Simulation summary

r2SCAN+rVV10 run on MgCp2 adsorbed on bare α-quartz SiO2(0001), closed by siloxane bridges, coverage 0.70 per nm², intact (remark: not checked against measurements) finished: adsorption energy (negative if bound) = -0.44 eV
rev-vdW-DF2 run on adsorbed cyclo[CH(SiI3)CHCHCHCH] on the Si-terminated CoSi2(111) surface (remark: this method missed its lab check) finished: adsorption energy E_ads (negative = bound) = -1.14 eV, formation energy ΔEf with respect to gaseous HI, SiH4, CH4 and H2 = 2.67 eV
RPBE run on Si2H6 on the 0.5 ML threefold-O (2×1) precovered Mo(110) surface, coverage 0.89 per nm², intact (remark: not checked against measurements; partly dissociated, with a bond stretched by over 18%) finished: adsorption energy (negative if bound) = -0.48 eV
rev-vdW-DF2 run on adsorbed TiI4 on bare Co(0001), coverage 1.19 per nm², intact (remark: the same calculation in r2SCAN+rVV10 missed its lab check; partly dissociated, with a bond stretched by over 18%) finished: adsorption energy (negative if bound) = -4.52 eV